Simulation summary

Compound, Space group, System, Functional, Remark, Result
HfZrAsP, R3m, "neutral N interstitial, 28-atom cell", r²SCAN, -, density of states within about 0.4 eV of the Fermi energy 0.211 states/eV per atom
In₄Ga₂Te₃Se₃, Cm, "ultrathin sheet, 1-layer", HSE06+D3, -, calculated VBM–CBM gap 1.9 eV
Sc₃Ru₂Al, P4/mmm, "(101) slab, 9.2 Å thin film", HISS, -, density of states within about 0.2 eV of the Fermi energy 0.494 states/eV per atom
InAl₂P₂Sb, P3m1, "(112̄0) slab, 6.1 Å thin film", HSE06, doubtful: it includes the strain energy of another functional's geometry, surface energy σ 0.6 J m⁻²
KHfBr3, P63/mmc, -, MACE-MPA-0 (machine-learned potential), -, enthalpy of formation -1.3 eV/atom
Sb₂STe₂, -, ultrathin sheet, HSE06, doubtful, conduction band minimum below the vacuum level 4.4 eV
alpha-cristobalite GeO2, P41212, "(001) surface, 5.4 Å film", MACE-MPA-0+D3(BJ) (machine-learned potential), -, surface energy σ 1.5 J m⁻²
Cs₃MnO₃, P1, "V_Cs (q = 0) center (5-fold site), supercell of 28 atoms", r2SCAN+rVV10, -, calculated maximum gap around the Fermi energy 0.953 eV; calculated E_gap (HOMO-LUMO) 0.953 eV